Calculated properties

When SrRhZnIn(11-20) (R3m) (6.6 Å slab) is calculated with HSEsol, the calculated bandgap is 0.00 eV.
When a neutral Hf vacancy defect (Vac_Hf) (site 1 of 3) in Hf5CrN6 (P2/m) (supercell size: 24 atoms) is calculated with r2SCAN meta-GGA, the near-Fermi-level density of states (DOS, window half-width ≈ 0.4 eV) is 0.256 states/eV per atom, the spin polarisation near the Fermi level is 1.30 %, the total spin magnetic moment of the cell is 4.89 μ_B and the max. atomic spin moment m_s is 2.380 μ_B.
When In substituting for Sn in BaAu2Sn (P63/mmc) (1 in 8) is calculated with r2SCAN meta-GGA, the substitution energy is -0.09 eV.
We ran PET-OMat-S (machine-learned potential) on CsRb4I5(11-20) (R-3m) (5.2 Å slab) and found that its surface energy γ is 0.12 J m⁻².
When CsO(110) (Cmce) (8.0 Å slab) is calculated with HSE06 hybrid DFT, the valence band maximum below the vacuum level is 2.59 eV.
We ran TM on a neutral S-on-Tl antisite (S_Tl) in Fe2TlS2 (I4/mmm) (25-atom supercell, elemental reference states) (remark: doubtful: it includes the strain energy of another functional's geometry) and found that its defect formation enthalpy ΔH_f is 0.74 eV.
We ran DFT (PBEsol) on TiMnO4 (I-4m2) and found that its volume is 10.8 Å³ per atom.
We ran r2SCAN+D3(BJ)-ATM on a Ba substitutional on K (Ba_K) in KHClI (Pm) (1-in-8 replacement) and found that its calculated largest E_g near the Fermi energy is 4.226 eV and its calculated E_LUMO − E_HOMO is 0.097 eV.
When a neutral Y vacancy defect (Vac_Y) in MgLa2YCo (P4/mmm) (supercell size: 30 atoms) is calculated with HSE06 hybrid DFT, the near-Fermi-level density of states (DOS, window half-width ≈ 0.4 eV) is 0.897 states/eV per atom.
When the (010) surface of PtAu5 (Cmmm) (17.9 Å film) is calculated with HSE03 (remark: doubtful: it includes the strain energy of another functional's geometry), the surface energy γ is 1.00 J m⁻².
We ran HSE06 hybrid DFT on In2Ga3P2Sb3 (Cm) and found that its calculated largest E_g near the Fermi energy is 0.591 eV and its calculated E_LUMO − E_HOMO is 0.591 eV.
When a neutral Nb vacancy defect (Vac_Nb) (site 3 of 3) in TiNb5Mo6 (Immm) (supercell size: 24 atoms) is calculated with DFT (PBEsol), the near-Fermi-level density of states (DOS, window half-width ≈ 0.4 eV) is 0.954 states/eV per atom.
We ran r2SCAN+D3(BJ)-ATM+SOC on Nb substituting for Hf in Ba2LaHfO6 (C2/m) (1 in 4) and found that its near-Fermi-level density of states (DOS, window half-width ≈ 0.4 eV) is 0.780 states/eV per atom.
We ran BEEF-vdW on K2CuNbSe4(010) (Fddd) (6.7 Å slab) and found that its conduction band minimum below the vacuum level is 3.19 eV.
We ran OFR2 on a neutral C-on-N antisite (site 1 of 5) in Ta5VCN5 (P3m1) (48-atom cell, from the pure elements) (remark: doubtful: it includes the strain energy of another functional's geometry) and found that its defect formation enthalpy ΔH_f is 1.91 eV.
When BaIr2Ga5 (C2/m) is calculated with DFT (PBEsol), the calculated bandgap is 0.00 eV.
When a neutral Co vacancy (next to 11 Co and 1 Pd) in Co8Pd (I4/mmm) (27-atom cell) is calculated with PBEsol+DMFT, the highest long-lived on-site d-electron moment in the paramagnetic (PM) phase is 1.199 μ_B and the max. d-shell μ_inst is 1.748 μ_B.
We ran DFT (PBEsol) on a Co substitutional on Cu (Co_Cu) in orthorhombic SrCuO2 (1-in-8 replacement) (remark: doubtful) and found that its near-Fermi-level density of states (DOS, window half-width ≈ 0.4 eV) is 0.267 states/eV per atom, its spin polarisation near the Fermi level is -41.54 % and its total spin magnetic moment of the cell is 1.991 μ_B.
We ran HSE06 hybrid DFT on a two-dimensional (2D) nanosheet of NiBi2F8 and found that its valence band maximum below the vacuum level is 9.18 eV.
We ran r2SCANh on KLi6TaO6 (R-3m) and found that its calculated largest E_g near the Fermi energy is 5.907 eV and its calculated E_LUMO − E_HOMO is 5.907 eV.
We ran r2SCAN meta-GGA on Ta5NbIn2 (I4/mmm) and found that its transverse elastic wave velocity in the polycrystal is 2.410 km/s and its Debye temperature (elastic) is 301.5 K.
When KNaSmNbO5(100) (P4/nmm) (5.6 Å slab) is calculated with HSE06 hybrid DFT (remark: doubtful: it includes the strain energy of another functional's geometry), the surface energy γ is 0.33 J m⁻².
When a Se substitutional on P (Se_P) (site 4 of 10) in BaSi7P10 (P1) (Se doping level: 10%) is calculated with rev-vdW-DF2, the calculated largest E_g near the Fermi energy is 0.663 eV and the calculated E_LUMO − E_HOMO is 0.000 eV.
When YbAg2Si2(100) (I4/mmm) (8.3 Å slab) is calculated with PET-OMat-S (machine-learned potential), the surface energy γ is 1.20 J m⁻².